formula  space group  system  theory  remark  result
C adatom on Rh(111)  -  -  transition-state theory on PBEsol  the same calculation in r2SCAN+rVV10 missed its lab check on barriers  hopping rate per path in the easiest direction at 25 °C 4.1 s⁻¹; hopping rate per path in the easiest direction at 100 °C 1300 s⁻¹; hopping rate per path in the easiest direction at 250 °C 910000 s⁻¹; hopping rate per path in the easiest direction at 400 °C 3.5e+07 s⁻¹
amorphous oxide with a metal composition of In:Ga:Zn = 1:4:1  -  Ga atom (bonded to 4 O; 3.79 Å from the defect) at an O vacancy (charge +2; the missing O was bonded to 3 Ga; nearest metals Ga at 2.4 Å, Ga at 2.8 Å, Ga at 2.9 Å, Ga at 3.2 Å and Ga at 3.3 Å)  r2SCAN  such values missed their lab check; a learned potential made the glass; includes a lasting rearrangement of the glass  ⁷¹Ga NMR quadrupolar coupling parameter C_Q 14.3 MHz; EFG tensor asymmetry 0.71
Si  -  Au_Si–Sn_Si center, net spin 2 μB at charge +1 and 1 μB at charge 0  HSE06  the spin is unsure; such values missed their lab check  Franck–Condon shift dFC in charge state +1, from the geometry of charge state 0 0.15 eV; SHR in charge state +1, from the geometry of charge state 0 9.5; energy of the effective phonon mode at charge +1, 1D configuration coordinate for the +1/0 transition 15 meV; Franck–Condon shift dFC in charge state 0, from the geometry of charge state +1 0.15 eV; SHR in charge state 0, from the geometry of charge state +1 9.7; energy of the effective phonon mode at charge 0, 1D configuration coordinate for the +1/0 transition 15 meV
CdTe  -  H_i defect, net spin 1 μB at charge 0 and 0 μB at charge -1  HSE06  one charge is never the lowest (negative U); one vibration describes it poorly; such barriers missed their lab check, and real ones can be far lower  classical electron trapping barrier from configuration-coordinate potential energy curves, defect charge 0 before capture 0.64 eV
InGaZnO4 (space group R3m) with 4% Zr substitution on the Zn sublattice (4.9×10²⁰ cm⁻³)  -  crystal with Ga and Zn in separate layers, periodic array of neutral dopants, at the undoped r2SCAN lattice, no spin-orbit coupling  LAK on r2SCAN geometries  the same calculation in HSE06 missed its lab check  computed electron-induced band gap change in the pristine host (jellium model, equal carrier density) 0.012 eV; optical gap widening in a charged cell of the undoped host with as many extra electrons and a uniform positive background 1.133 eV; optical effective mass for the same electron doping modelled by a uniform neutralising background instead of dopants 0.415 m_0; unscreened plasma energy ħω_p of the undoped host at the same electron density in jellium 1.81 eV
hydroxylated (101) face of α-cristobalite SiO2 with 4.9 OH nm⁻² present as single silanols  -  band of the Mo-O stretch of O bonded to Mo (mixed with the Si-O stretch of O bonded to Mo and Si; the higher in wavenumber of 2 such; one mode per cell) at the reacting site after the step O-MoOCl3* + H → O-MoOCl2* + HCl (earlier: MoOCl4 binds at O-H and loses Cl as HCl), 1.6 nm² cell  rev-vdW-DF2  the product may have lower forms  average length of the stretching bonds 1.672 Å
one H2O molecule on suspended graphene containing a double vacancy whose 4 edge atoms are replaced by N  -  -  rev-vdW-DF2 on r2SCAN+rVV10 geometries  r2SCAN+rVV10 missed its lab check on the few such cases measured; one such state, which may not be the lowest  energy of the dissociated, chemisorbed fragments relative to the free molecule -0.28 eV
zinc-blende SZn  F-43m  Co_i defect, in the lowest form on its migration path  r2SCAN  not checked against measurements  relaxation volume in charge state +1 with the Fermi level at the valence band maximum 8.6 Å³; relaxation volume in charge state +1 with the Fermi level at the conduction band minimum 17.9 Å³
amorphous indium-zinc oxide (1:3 In:Zn)  -  O atom (bonded to 3 In; 3.78 Å from the defect) at an O vacancy (charge +2; the missing O was bonded to 3 In and 1 Zn; nearest metals In at 2.0 Å, Zn at 2.3 Å, In at 2.4 Å, In at 2.7 Å and In at 3.5 Å)  r2SCAN  not checked against measurements; a learned potential made the glass; includes a lasting rearrangement of the glass; without the cell's charged background, about 0.2 eV higher per unit of positive charge; with the core hole its sign may differ  O 1s binding energy shift in the initial-state approximation, relative to the O mean in the pristine film -0.29 eV; initial-state O 1s core-level binding energy shift relative to the same atom in the defect-free structure 0.23 eV
B-Nb2O5  C2/c  Br_O defect, on the 4e site with 2 Nb neighbours at a mean 1.93 Å  r2SCAN with HSE06 band edges  such peaks were too low in GaN; this method missed its lab check on levels  PL band maximum ħω_max for radiative capture of a CBM electron in charge state +2 2.36 eV
pristine (0001) facet of β-phase Si3N4  -  Si atom (bonded to 3 Cl and Si, and to N of the surface; one of 2 alike) of intact adsorbed Si2Cl6, coverage 0.67 per nm²  PBEsol ΔSCF on r2SCAN+rVV10 geometries  its lab check passed, but had no case like this; the surface is metastable, as it has a lower form; partly dissociated, with a bond stretched by over 18%; at best metastable, as a reacted form is lower  Si 2p3/2 core-level binding energy (CLBE, from the surface's pre-adsorption vacuum level, aligned to one measured peak) 107.61 eV; EB(Si 2p3/2) − EB(substrate Si 2p3/2) 0.88 eV
GaN  -  Ca_Ga–Sn_Ga center, charge +1, spin 1/2, about C1 symmetry, nucleus: Ga with 4 N at 1.92 to 1.96 Å, 1.96 Å from the atom with the most spin  DD-PBE0 on HSE06 geometries  the isotropic part lacks core polarization  isotropic hyperfine parameter a(⁶⁹Ga) -91.5 MHz; anisotropic part (A∥ − a_iso)/2 of the ⁶⁹Ga hyperfine interaction 1.75 MHz
amorphous oxide with a metal composition of In:Ga:Zn = 2:3:1  -  O atom (neighbours Ga at 1.81 Å (which has 4 O), In at 2.14 Å (5 O), In at 2.17 Å (4 O); 3.38 Å from the defect) at an O vacancy (charge 0; the missing O was bonded to 3 In; nearest metals In at 1.8 Å, In at 2.0 Å, In at 2.5 Å, Zn at 3.4 Å and Ga at 3.5 Å)  r2SCAN with a full core hole  such values missed their lab check; a learned potential made the glass  oxygen K-edge absorption threshold shift ΔE relative to the same atom in the absence of the defect -0.35 eV; shift of the intensity-weighted mean energy of the O K-edge absorption vs. the same atom with the defect absent 0.52 eV
alpha-Al2O3  R-3c  C_O–Cu_i center, charge 0, spin 1/2, about C1 symmetry, nucleus: Al with 5 O at 1.87 to 2.04 Å and 1 C at 1.97 Å, 3.55 Å from the atom with the most spin  PBEsol on HSE06 geometries  the isotropic part lacks core polarization  ²⁷Al Fermi contact coupling A_iso 41.6 MHz; ²⁷Al dipolar hyperfine coupling b (A∥ = a_iso + 2b) 3.67 MHz
the reaction Al(CH3CH(CH2)CH3)F2* → Al(CH3CH(CH2)CH3)F* + F* on Al-terminated D023-ZrAl3(110)  -  -  optB88-vdW//rev-vdW-DF2  the same calculation in rev-vdW-DF2 missed its lab check  Ea from the adsorbed reactant 0.47 eV; ETS − E(gas-phase reactant) -1.73 eV
Ga dangling bond (backed by two As and one O) with Si in place of the Ga near the interface of Al2O3 on cation-terminated In0.5Ga0.5As(001)  -  0.3 Å into the In0.5Ga0.5As from interface 2, the lower cation-terminated (001) face of In0.5Ga0.5As against Al2O3  HSE06  one site in one model; a hybrid's energy for a metal is a doubtful reference; not checked against measurements  passivation reaction energy (negative if exothermic) exchanging atoms with Si and α-Ga (Fermi level at mid-gap of In0.5Ga0.5As) 0.14 eV
Ge  -  As_Ge–V_Ge center, at the measured lattice, charge -2, spin 1/2, about Cs symmetry, nucleus: Ge with 3 Ge at 2.48 to 2.53 Å, with the most spin, mean of 2 alike  PBEsol on HSE06 geometries  probably depends on the cell's size; sensitive to the k-mesh  spin density integrated over the atom's Voronoi cell 0.113 electrons
γ-InSe (R3m) with Si on 3.12% of the In sites (5.3×10²⁰ cm⁻³)  -  bulk layered crystal, periodic array of neutral dopants, site beside 3 Se and 1 In (in its layer's upper half, along z), at the undoped r2SCAN+rVV10 lattice, site symmetry 3m, no spin-orbit coupling  LAK on r2SCAN+rVV10 geometries  not checked against measurements; another form is close in energy, and other methods may prefer it  doped-to-undoped band velocity ratio at the Fermi surface, corrected for supercell band folding 0.96; unfolded spectral weight at the Fermi wave vector kF 92 %; Si contribution to the band at the Fermi level 3.1 %; fraction of the band on the replaced host atom prior to doping, at the Fermi surface 1.4 %
polar orthorhombic (Pca21) Hf0.5Zr0.5O2 with Ca on 6.25% of the cation sites and compensating vacancies on 3.12% of the O sites  -  (001) film at 0% biaxial strain, one quasi-random Hf15Zr15Ca2O62 cell, uniform polarization reversal through the tetragonal structure  PBEsol  the same calculation in r2SCAN+rVV10 missed its lab check; real films switch at far lower fields  intrinsic coercive field from max. dE/dP along the path, forward switching 8.1 MV/cm; theoretical intrinsic coercivity from the steepest slope of the polarization-reversal path, backward 2.7 MV/cm
bixbyite In2O3  -  Ge_In–Mg_In center, in its lowest form at each charge  r2SCAN  not checked against measurements  P_min (q = 0), lowest principal value of the elastic dipole tensor Pij (P > 0 for expansion) -17.9 eV; P2 (q = 0), elastic dipole tensor eigenvalue with P1 ≤ P2 ≤ P3 (positive for expansion) -16.5 eV; largest principal value of the elastic dipole tensor in charge state 0 (positive for lattice expansion) -13.4 eV
interstitial H in amorphous Ga-Zn oxide (Ga:Zn = 1:2)  -  mean over samples  r2SCAN + transition-state theory  a learned potential made the glass; the activation energy is too high, to judge by measurements  log10 of the defect diffusion coefficient in cm²/s at 100 °C, with the Fermi level at the CBM and trapping at charge -1 -18.2
AlN  -  Hf_Al–O_N center, charge -2  r2SCAN  such values missed their lab check  N 1s initial-state CLS (binding-energy scale, perfect-crystal reference) of one atom at a distance of 2.5 Å from the defect centre -1.11 eV; N 1s initial-state CLS (binding-energy scale, perfect-crystal reference) of one atom at a distance of 2.7 Å from the defect centre -0.86 eV; initial-state N 1s core-level binding-energy shift relative to the perfect crystal (single atom 3.0 Å from the defect center, lower value of the 2 inequivalent sites at that distance) -1.63 eV; initial-state ΔEB(N 1s) w.r.t. perfect crystal (avg. of 2 atoms at r = 3.0 Å from defect center, higher-valued of 2 site types at this r) -0.87 eV; N 1s initial-state CLS (binding-energy scale, perfect-crystal reference) of one atom at a distance of 3.2 Å from the defect centre -1.58 eV; N 1s initial-state CLS (binding-energy scale, perfect-crystal reference) of one atom at a distance of 3.4 Å from the defect centre -1.21 eV
amorphous In-Ga-Zn oxide (In:Ga:Zn = 3:2:1)  -  O atom (bonded to 4 In; 3.01 Å from the defect) at interstitial H (charge +1; as a hydroxyl; nearest metals In at 2.3 Å, In at 2.5 Å, In at 2.6 Å, Zn at 2.7 Å and In at 2.8 Å)  r2SCAN  not checked against measurements; a learned potential made the glass; without the cell's charged background, about 0.2 eV higher per unit of positive charge; with the core hole its sign may differ  O 1s binding energy shift in the initial-state approximation, relative to the O mean in the pristine film 0.26 eV; initial-state O 1s core-level binding energy shift relative to the same atom in the defect-free structure 0.25 eV
the aqueous oxidation of the Si-C bond of Si(OH)2F-CH2SiH3 (a cluster model of SiC or SiCO) by H2O2 with F⁻  -  3 further explicit waters, etchant at 1 mol/L, its parts already together, multistep oxidation  ωB97M-V/C-PCM//B3LYP-D4  this method missed its lab check  G(reactant complex) − G(separated reactants) at 25 °C 4.3 kJ/mol; free energy of TS1 (Si–O formation with H transfer) relative to the isolated reactants at 25 °C 41.4 kJ/mol; relative Gibbs energy of the intermediate adduct (25 °C, separated reactants taken as zero) 34.1 kJ/mol; Gibbs free energy change from the separated reactants to the product complex at 25 °C -302.6 kJ/mol
solid Pd(C12H28NP2Te2)2 (C12H28NP2Te2 has SMILES CC(C)P(=[Te])(N=P([Te-])(C(C)C)C(C)C)C(C)C)  -  molecular crystal, space group P-1, 1 formula unit per primitive cell  r2SCAN+rVV10//rev-vdW-DF2  the same calculation in rev-vdW-DF2 missed its lab check on differences between like compounds  sublimation enthalpy ΔH_sub at 298 K 223.6 kJ/mol
amorphous indium-zinc oxide (2:1 In:Zn)  -  Zn atom (bonded to 4 O; 3.73 Å from the defect) at an O vacancy (charge +2; the missing O was bonded to 2 In and 1 Zn; nearest metals In at 2.1 Å, Zn at 2.4 Å, In at 3.0 Å, Zn at 3.0 Å and In at 3.2 Å)  r2SCAN  not checked against measurements; a learned potential made the glass; includes a lasting rearrangement of the glass; without the cell's charged background, about 0.2 eV higher per unit of positive charge; with the core hole its sign may differ  Zn 1s binding energy shift in the initial-state approximation, relative to the Zn mean in the pristine film 0.11 eV; initial-state Zn 1s core-level binding energy shift relative to the same atom in the defect-free structure -0.06 eV
reaction Ir(C2H4)2(acac)* → Ir(CH3C(O)CC(CH3)O)(C2H4)2* + H* on Ir(211) precovered with 4.4 Al per nm²  -  1.82 nm² cell, acac: acetylacetonate  harmonic transition-state theory on RPBE//rev-vdW-DF2  an adsorbed state may be short-lived; the barrier may be far too high, as the path may not begin at the reactant's lowest pose; may be too fast, as any rise to the separated fragments isn't counted  log10 of the forward rate constant in s⁻¹ at 200 °C 13.0; log10 of the forward rate constant in s⁻¹ at 300 °C 13.1; log10 of the forward rate constant in s⁻¹ at 400 °C 13.1
hydroxylated wurtzite ZnO(0001), with 5.6 bridging OH per nm²  -  Si atom (bonded to 2 H and 2 Cl, and to O of the surface) of intact adsorbed SiH2Cl2, coverage 0.92 per nm²  HSE06 ΔSCF on r2SCAN+rVV10 geometries  its lab check passed, but had no case like this; the slab has an unscreened polarization field; the slab's own field lowers the top's lines by roughly 0.2 eV against the substrate's; at best metastable, as a reacted form is lower; a bond of the surface opens  Si 2p3/2 core-level binding energy (CLBE, from the surface's pre-adsorption vacuum level, aligned to one measured peak) 105.41 eV
amorphous oxide with a metal composition of In:Ga:Zn = 2:1:3  -  In atom (bonded to 5 O; 3.50 Å from the defect) at an O vacancy holding one H (charge -1; as H on metal; the missing O was bonded to 2 In and 2 Zn; nearest metals Zn at 1.7 Å, In at 1.8 Å, Zn at 2.0 Å, In at 2.4 Å and In at 3.5 Å)  r2SCAN  not checked against measurements; a learned potential made the glass; it may ionize in a larger cell; metals trap two of the electrons, and in HSE06 such forms are almost never as stable as charge +1; without the cell's charged background, about 0.2 eV higher per unit of positive charge; with the core hole its sign may differ  In 1s binding energy shift in the initial-state approximation, relative to the In mean in the pristine film 0.29 eV; initial-state In 1s core-level binding energy shift relative to the same atom in the defect-free structure -0.02 eV
H diffusion along the Σ5 (310)[001] symmetric tilt grain boundary in fcc Al  -  -  r2SCAN  this method missed its lab check  segregation energy relative to the most stable site in bulk Al (negative = favourable) -0.36 eV
reaction of the HF2⁻ anion with Ge(SiH3)(OH)2–SiH3 (model compound for SiGe) that cleaves the Ge–Si linkage in water  -  6 further explicit waters, etchant at 1 mol/L, associative path  B3LYP-D4/C-PCM  this method missed its lab check; ωB97M-V's barriers for Ge and SiGe are far above those from measured etch rates  ΔG at 25 °C from the lower to the upper of the two points defining the ωB97M-V barrier 145.0 kJ/mol
freestanding ZrO2 membrane with (-111) faces and 6 cation layers, derived from the monoclinic P21/c polymorph  -  bare, doped with 1 Ca for Zr and 1 O vacancy per 44 Å² cell, dopants in the second cation layer  LDA on r2SCAN+rVV10 geometries  the same calculation in r2SCAN+rVV10 missed its lab check; includes a move of the O vacancy to the surface  segregation energy of calcium relative to the middle of the film, negative if favourable -1.115 eV per Ca